DFT results

With PW91, we obtain for the (11-20) O3-potassium chromium disulfide surface (7.2 Å thick film) a largest local magnetic moment (spin contribution) of 2.840 Bohr magnetons. With rev-vdW-DF2, we obtain for a neutral Si interstitial in SnSi5C4Ge2 (P1) (24-atom cell, from the pure elements) an E_f of 3.3 eV. With GGA-PBEsol, we obtain for SbTiO3 (R3m) an electronic DOS in a window of about ±0.2 eV centered on the Fermi energy of 0.599 states/eV per atom, a spin polarisation near the Fermi level of 69.19 % and a largest local magnetic moment (spin contribution) of 0.676 Bohr magnetons. With DFT-LDA, we obtain for a slab model of the (10-10) surface of CuSn (about 11 Å thick, with palladium in place of the outermost tin) (remark: doubtful) an electronic DOS in a window of about ±0.2 eV centered on the Fermi energy of 0.380 states/eV per atom. With GGA-PBE, we obtain for the (110) CuAuPtRu surface (Pmm2) (6.7 Å thick film) (remark: doubtful) a net magnetization of 0.2 μ_B/atom. With r²SCAN, we obtain for the (110) zinc-blende gallium arsenide surface (F-43m) (16.1 Å thick film) a surface energy per unit area of 0.7 J/m². When it is measured, the surface energy is 0.87 J/m² ((110) face, fracture energy, fracture experiments). Calculations on the (110) germanium disulfide-II surface (11.8 Å thick film) with HSE06@PBE yield an ionization potential of 7.4 eV. Calculations on the Zr_Hf^{×} defect (site 2 of 2) in ZrHf3O8 (Amm2) (cell size N_atoms = 24) with GGA-PBE yield a mean radial shift ⟨Δr⟩ of the defect's first neighbours (negative if inward) of 0.017 Å and a largest host-atom relaxation distance of 0.017 Å. With PET-MAD-S 1.6 (machine-learned potential), we obtain for the (001) tetragonal scheelite bismuth vanadate surface (5.8 Å thick film) a surface energy per unit area of 0.4 J/m². Calculations on a neutral N vacancy (site 2 of 2) in Ti2HfCN2 (Imm2) (30-atom cell, from the pure elements) with PET-OMat-S (machine-learned potential) yield an E_f of 2.8 eV. Calculations on the V_Hf^{×} defect in a sheet of SnZrHfSe6 (cell size N_atoms = 36) with GGA-PBEsol (remark: doubtful: the moment doesn't fit the electron count, so bands are partly filled on this k-mesh) yield a total spin moment m_s of the cell of 1.5 Bohr magnetons and a largest local magnetic moment (spin contribution) of 0.144 Bohr magnetons. Calculations on the (100) layered perovskite TiLaKO4 surface (3.8 Å thick film) with r²SCAN (remark: doubtful: it includes the strain energy of another functional's geometry) yield a surface energy per unit area of 0.8 J/m². Calculations on a 2D sheet of Sn3SSe5 (P31m) (1 layer thick) with r2SCAN+rVV10 (remark: doubtful) yield an EA of 5.3 eV. Calculations on a 2D sheet of tin monoxide (Pmn2_1) (2 layers thick) with PBE+D3(BJ) yield an average distance from each atom to its closest neighbor of 2.152 Å, a thickness between the outermost atoms of 8.459 Å and an average interlayer distance d of 5.769 Å. With HSE06@PBE, we obtain for Cd2SeTe (P3m1) a calculated E_g (direct) of 0.935 eV. Calculations on the (001) sodium tetrathiostannate surface (P-42_1c) (13.9 Å thick film) with HSE06@PBE yield a calculated E_g of 3.1 eV. Experimentally, bulk Na4SnS4 (tetragonal, second modification) has a band gap of 3.25 eV.